Simulation summary

| Crystal | Space group | Theory | Zero-point shift of the gap at a fixed lattice, with r2SCAN's phonons [meV] | Shift of the gap at 300 K at a fixed lattice, with r2SCAN's phonons [meV] |
|---|---|---|---|---|
| Sr2CdTeO6 | P21/c | r2SCAN's harmonic phonons | -430 | -565 |